{"compound": "Al7P6Sb", "space_group": "Cm, no. 8", "system": "pressurized to 0.5 GPa", "method": "TASK", "directionally averaged hole effective mass (harmonic mean) [m0]": 0.364}
{"compound": "Zr3Pt4Sb4", "space_group": "I-42m, no. 121", "method": "r2SCAN+D3(BJ)", "remark": "doubtful", "directionally averaged hole effective mass (harmonic mean) [m0]": 0.496}
{"compound": "CsAlAsH", "space_group": "P3m1", "system": "+2.4% biaxial strain in the (0001) plane", "method": "SCAN", "directionally averaged hole effective mass (harmonic mean) [m0]": 1.200, "energy difference ΔE with respect to the unstrained lattice [meV per atom]": 7.666, "mean in-plane stress (negative in compression) [GPa]": 2.045}
{"compound": "ferroelectric orthorhombic hafnium oxide", "method": "GGA-PBEsol", "directionally averaged hole effective mass (harmonic mean) [m0]": 1.919}
{"compound": "15R-silicon carbide", "space_group": "R3m, no. 160", "system": "shear strain of +0.75% between the [11-20] and [1-100] directions", "method": "r2SCAN+D4", "directionally averaged hole effective mass (harmonic mean) [m0]": 0.595, "observed": "unstrained SiC (phase not stated): hole mass = 1 m_e"}
{"compound": "Mg3Cd2ZnTe6", "space_group": "P3m1", "method": "GGA-PBEsol", "directionally averaged hole effective mass (harmonic mean) [m0]": 0.313, "GH [GPa]": 13.06, "Young's modulus E in the Hill approximation [GPa]": 35.28, "elastic stiffness constant C11 [GPa]": 57.63, "elastic stiffness constant C12 [GPa]": 32.29}
{"compound": "lithium tetraselenophosphate (Li3PSe4)", "space_group": "Pmn2_1, no. 31", "method": "GGA-PBEsol", "directionally averaged hole effective mass (harmonic mean) [m0]": 1.156, "GH [GPa]": 9.06, "Young's modulus E in the Hill approximation [GPa]": 24.47, "isotropic Poisson ratio (VRH)": 0.350, "polycrystalline P-wave velocity [km/s]": 3.411}
{"compound": "C4Cl4S3", "space_group": "P-1", "system": "at 4.5 GPa", "method": "rVV10", "directionally averaged hole effective mass (harmonic mean) [m0]": 3.323}
{"compound": "SnO2", "space_group": "P63/mmc", "method": "GGA-PBEsol", "remark": "doubtful", "directionally averaged hole effective mass (harmonic mean) [m0]": 3.426}
{"compound": "LiAlO2", "space_group": "P63/mmc", "system": "at 4 GPa", "method": "GGA-PBEsol", "directionally averaged hole effective mass (harmonic mean) [m0]": 1.245}
{"compound": "Ag5Se2Cl", "space_group": "C2/m, no. 12", "system": "+2.4% biaxial (001) strain at constant perpendicular cell length", "method": "GGA-PBEsol", "remark": "doubtful: it relaxed to a cell whose proportions differ from the given one's by over 8%", "directionally averaged hole effective mass (harmonic mean) [m0]": 0.587, "energy difference ΔE with respect to the unstrained lattice [meV per atom]": 9.375, "mean in-plane stress (negative in compression) [GPa]": 2.980}
{"compound": "Zn2AlNS2", "space_group": "Cmc21", "method": "GGA-PBEsol", "directionally averaged hole effective mass (harmonic mean) [m0]": 0.539, "GH [GPa]": 48.23, "Young's modulus E in the Hill approximation [GPa]": 125.7, "isotropic Poisson ratio (VRH)": 0.303, "polycrystalline P-wave velocity [km/s]": 6.464}
{"compound": "Cu3ClI2", "space_group": "Imm2, no. 44", "method": "TASK", "directionally averaged hole effective mass (harmonic mean) [m0]": 0.711}
{"compound": "Na2SrSe2", "space_group": "P-3m1", "system": "+1% biaxial strain in the (11-20) plane", "method": "PBEsol+D3(BJ)", "directionally averaged hole effective mass (harmonic mean) [m0]": 0.620, "energy difference ΔE with respect to the unstrained lattice [meV per atom]": 0.994, "mean in-plane stress (negative in compression) [GPa]": 0.664}
{"compound": "Li3NbS2Se2", "space_group": "Cc, no. 9", "system": "Cc ordered phase, 67% dissimilar pairs", "method": "GGA-PBEsol", "remark": "doubtful", "directionally averaged hole effective mass (harmonic mean) [m0]": 1.880}
{"compound": "CaInBr3", "space_group": "R3m, no. 160", "method": "r²SCAN", "remark": "doubtful", "directionally averaged hole effective mass (harmonic mean) [m0]": 2.890}
{"compound": "YAl6BN8", "space_group": "P3m1, no. 156", "method": "TASK", "directionally averaged hole effective mass (harmonic mean) [m0]": 1.179}
{"compound": "SbAlBr6", "space_group": "C2/m", "method": "AK13", "remark": "doubtful", "directionally averaged hole effective mass (harmonic mean) [m0]": 3.707}
{"compound": "K2MgZrSe3S", "space_group": "C2/m, no. 12", "system": "C2/m ordered phase, 50% dissimilar pairs", "method": "GGA-PBEsol", "directionally averaged hole effective mass (harmonic mean) [m0]": 0.460, "energy relative to the Pm ordering [meV per atom]": 12.03}
{"compound": "MgAg2GeS4", "space_group": "I-42m", "method": "r²SCAN", "directionally averaged hole effective mass (harmonic mean) [m0]": 0.525}
{"compound": "mercury(II) molybdate (HgMoO4)", "space_group": "P2/c, no. 13", "method": "r²SCAN", "directionally averaged hole effective mass (harmonic mean) [m0]": 1.074}
{"compound": "PbCd3SeTe3", "space_group": "Pmm2, no. 25", "system": "biaxially strained by -0.5% in the (001) plane", "method": "WC", "remark": "doubtful", "directionally averaged hole effective mass (harmonic mean) [m0]": 1.345}
{"compound": "Cs3ClBr2", "space_group": "P-3m1, no. 164", "method": "r2SCAN-L", "remark": "doubtful", "directionally averaged hole effective mass (harmonic mean) [m0]": 2.329}
{"compound": "SnHgZn2S4", "space_group": "I-42m, no. 121", "method": "r²SCAN", "directionally averaged hole effective mass (harmonic mean) [m0]": 1.410}